crystal & system & method & remark & Hirshfeld-partitioned spin magnetization on Cr [Bohr magnetons] & total spin moment of the cell [Bohr magnetons] \\
\hline
individual Cr atom on a free-standing graphene membrane with one C vacancy, its 3 undercoordinated neighbours replaced by N & at the transition state for passing through & r²SCAN+rVV10 & the spin state depends on the k-mesh; the saddle is unconfirmed & 3.20 & 3 \\